Computed values

intermetallic MgZrFe₄ (space group F-43m) by DFT (r2SCAN) => net magnetic moment μ 1.3 Bohr magnetons per atom
intermetallic MoCo₃ (space group P6₃/mmc), with the lattice vectors of MoRh₃ by vdW-DF-C09 => net magnetic moment μ 0.3 Bohr magnetons per atom
intermetallic MnPt₅ (space group Cmmm) by DFT (r2SCAN) => net magnetic moment μ 0.9 Bohr magnetons per atom
marcasite cobalt disulfide by DFT (PBEsol) => net magnetic moment μ 0.3 Bohr magnetons per atom [experiment: CoS2 (pyrite, Pa-3): saturation moment per atom = 0.28 μB]
Fe₂BiSbO₈ (space group Immm), +1.6% uniaxial strain parallel to [100] by BLYP => net magnetic moment μ 0.0 Bohr magnetons per atom
calcium molybdenum oxide (CaMo₂O₄) (space group I4₁/amd) by hybrid DFT (HSE06) => net magnetic moment μ 0.0 Bohr magnetons per atom
intermetallic TaFePtPd (space group I-4m2) by rVV10+SOC => net magnetic moment μ 0.5 Bohr magnetons per atom
MoNi3 (space group R-3m) by LDA+SOC => net magnetic moment μ 0.2 Bohr magnetons per atom
FeTaF6 (space group Fm-3m), +2% uniaxial strain along [001], other dimensions held by DFT (r2SCAN) => net magnetic moment μ 0.4 Bohr magnetons per atom
intermetallic Mo₂Co₃Cu (space group R-3m) by DFT (r2SCAN) => net magnetic moment μ 1.1 Bohr magnetons per atom
cobalt copper chromium sulfide (CoCuCrS₄) (space group P222) by hybrid DFT (HSE06) (remark: doubtful) => net magnetic moment μ 0.3 Bohr magnetons per atom
Rb2CrBr4 (space group I4/mmm) by DFT (LDA) => net magnetic moment μ 0.6 Bohr magnetons per atom
Lu2Mn3NiSn4 (space group C222), on the lattice of Lu2Mn3NiGe4 by DFT (LDA) => net magnetic moment μ 0.4 Bohr magnetons per atom
spinel nickel germanate, external pressure of 12 GPa by DFT (PBEsol) => net magnetic moment μ 0.6 Bohr magnetons per atom
Fe5Ga (space group Cmmm), -1.6% biaxial strain in the (001) plane by PBEsol+SOC => net magnetic moment μ 1.9 Bohr magnetons per atom
intermetallic Mn₂Fe₃ (space group Fmmm), external pressure of 12 GPa by hybrid DFT (HSE06) (remark: doubtful: the cell isn't fully relaxed) => net magnetic moment μ 3.1 Bohr magnetons per atom
FeZnAl (space group Fmm2) by EV93 => net magnetic moment μ 0.5 Bohr magnetons per atom
lutetium niobium vanadium silicide (Lu₄NbV₃Si₄) (space group I-42m) by AM05 => net magnetic moment μ 0.0 Bohr magnetons per atom
intermetallic Mn₃Pb (space group P4mm) by DFT (LDA) => net magnetic moment μ 0.0 Bohr magnetons per atom
intermetallic MnNiIrSn (space group Pmmm) by DFT (LDA) => net magnetic moment μ 1.0 Bohr magnetons per atom
barium chromium nickel arsenide (BaCrNiAs₂) (space group I-4m2) by DFT (LDA) => net magnetic moment μ 0.4 Bohr magnetons per atom
TaTi₄CN₄ (space group P3m1) by rSCAN => net magnetic moment μ 0.2 Bohr magnetons per atom
nickel carbodiimide (NiCN₂) (space group P-6m2) by DFT (PBEsol) => net magnetic moment μ 0.0 Bohr magnetons per atom
CrCo2Ga (space group I4/mmm) by DFT (PBEsol) => net magnetic moment μ 0.8 Bohr magnetons per atom [experiment: CrCo2Ga (Fm-3m): saturation moment per atom = 0.752 μB (at 4.2 or 5 K)]